Computed values

TaCu [P-6m2] / DFT-HSE06 / volume per atom 15.5 Å³/atom
HfAu [Pmma] / DFT-PBEsol / volume per atom 18.7 Å³/atom
Mg2CdZnSe4 [P-4m2], (110) biaxial strain, ε = -2% / DFT-PBEsol / volume per atom 25.3 Å³/atom
MgCu2B2 [I4/mmm] / MACE-MPA-0 (machine-learned potential) / volume per atom 10.6 Å³/atom
MgPt [P4/mmm] / DFT (LDA) / volume per atom 14.9 Å³/atom
Fe2CoGe [P4/mmm], (100) biaxial strain, ε = -0.5% / HISS / volume per atom 12.9 Å³/atom
Ca2Ir2GaSi [P4mm] / revTPSS / volume per atom 20.2 Å³/atom
GdGa3O6 [R3] / DFT-r2SCAN / volume per atom 10.7 Å³/atom